Calculated properties

the study of doping limits (r2SCAN+rVV10, against HSE06's band edges) predicts that W3Te3Se2S (space group #58) has an upper limit of the Fermi level under n-type doping, measured down from the CBM of -0.96 eV.
the study of doping limits (r2SCAN, against HSE06's band edges) gives HgZn3O4 (space group #31) an upper limit of the Fermi level under n-type doping, measured down from the CBM of -1.29 eV, a Fermi-level limit for hole doping, measured upward from the top of the valence band of 0.23 eV and a lesser of the p-type doping limit above EV and the n-type doping limit below EC of -1.29 eV.
the study of doping limits (r2SCAN, against HSE06's band edges) predicts that CdIn3GeN5 (space group P21) has an upper limit of the Fermi level under n-type doping, measured down from the CBM of -1.77 eV and a Fermi-level limit for hole doping, measured upward from the top of the valence band of 2.14 eV.
the study of doping limits (r2SCAN, against HSE06's band edges) predicts that CuPS (space group #60) has an upper limit of the Fermi level under n-type doping, measured down from the CBM of 0.47 eV.
the study of doping limits (r2SCAN, against HSE06's band edges) predicts that AgAuInGaO4 (space group #10) has an upper limit of the Fermi level under n-type doping, measured down from the CBM of 0.17 eV.
the study of doping limits (r2SCAN, against HSE06's band edges) predicts that CsGaTeS (space group C2/c) has an upper limit of the Fermi level under n-type doping, measured down from the CBM of 0.60 eV.
the study of doping limits (r2SCAN, against HSE06's band edges) predicts that KCuCO3 (space group #73) has an upper limit of the Fermi level under n-type doping, measured down from the CBM of 2.24 eV.
the study of doping limits (r2SCAN+rVV10, against HSE06's band edges) predicts that trigonal Te (space group P3121) has an upper limit of the Fermi level under n-type doping, measured down from the CBM of -0.13 eV, a Fermi-level limit for hole doping, measured upward from the top of the valence band of -0.62 eV and a lesser of the p-type doping limit above EV and the n-type doping limit below EC of -0.62 eV.
the study of doping limits (r2SCAN+rVV10, against HSE06's band edges) gives K2LiVSe4 (space group #70) an upper limit of the Fermi level under n-type doping, measured down from the CBM of 0.38 eV and a Fermi-level limit for hole doping, measured upward from the top of the valence band of 0.31 eV.
the study of doping limits (r2SCAN+rVV10, against HSE06's band edges) gives Cu2HgGeTe2Se2 (space group #5) an upper limit of the Fermi level under n-type doping, measured down from the CBM of 0.02 eV and a Fermi-level limit for hole doping, measured upward from the top of the valence band of -0.13 eV.
the study of doping limits (r2SCAN, against HSE06's band edges) gives Zn2SiO4 phase IV an upper limit of the Fermi level under n-type doping, measured down from the CBM of -0.31 eV and a Fermi-level limit for hole doping, measured upward from the top of the valence band of 1.19 eV.
the study of doping limits (r2SCAN+rVV10, against HSE06's band edges) predicts that Ba4In2Te2S5 (space group P4/mbm) has an upper limit of the Fermi level under n-type doping, measured down from the CBM of 0.37 eV and a Fermi-level limit for hole doping, measured upward from the top of the valence band of 0.32 eV.
the study of doping limits (r2SCAN, against HSE06's band edges) predicts that MgZnO2 (space group #26) has an upper limit of the Fermi level under n-type doping, measured down from the CBM of -1.14 eV, a Fermi-level limit for hole doping, measured upward from the top of the valence band of 0.26 eV and a lesser of the p-type doping limit above EV and the n-type doping limit below EC of -1.14 eV.
the study of doping limits (r2SCAN, against HSE06's band edges) gives beta-Ga2O3 (space group #12) an upper limit of the Fermi level under n-type doping, measured down from the CBM of -0.83 eV.
the study of doping limits (r2SCAN, against HSE06's band edges) predicts that Zn5I2O12 (space group #146) has an upper limit of the Fermi level under n-type doping, measured down from the CBM of 0.32 eV.
the study of doping limits (r2SCAN+rVV10, against HSE06's band edges) gives CdSb2 (space group #98) an upper limit of the Fermi level under n-type doping, measured down from the CBM of -0.65 eV and a Fermi-level limit for hole doping, measured upward from the top of the valence band of 0.30 eV.